The initial uptake of Mo(CO)6 after the inhibitor C6H6 (100 Pa; a full layer wherever it stays) on clean Mo(110) vs. amorphous SiO2 with 4.1 OH/nm² (gas-phase precursor at a pressure of 10 Pa) was studied in transition-state theory on rev-vdW-DF2//r2SCAN+rVV10 (no better than guessing on published processes) (remark: this method missed its lab check on sticking probabilities; first steps on ideal surfaces, not a film's selectivity; one patch of a glass that a learned potential made; the slab has a lower form; this approach missed its lab check on selectivity; uptake on Mo(110) is rough), where its orders of magnitude by which uptake on Mo(110) is faster than on SiO2 at 150 °C equals 0.8, its orders of magnitude by which uptake on Mo(110) is faster than on SiO2 at 250 °C equals 0.3 and its orders of magnitude by which uptake on Mo(110) is faster than on SiO2 at 350 °C equals 0.1.
A Co atom (in C6H5CoO; bonded to 6 C, and to 3 Ir of the surface) of the adsorbed product of the step CoCp(CO)2 → Co(C5H5)(CO)* + CO* on pristine iridium (111) substrate (areal coverage of 0.98 per square nanometer) was studied in r2SCAN on r2SCAN+rVV10 geometries (remark: the product may have lower forms), where its atoms-in-molecules (AIM) charge on Co in the ground state equals 0.56 e, its Bader charge of Co with the core hole (hole charge included) equals 0.41 e and its increase in the adsorbate's Bader electron population with the core hole (an overestimate of the charge transfer) equals 1.09.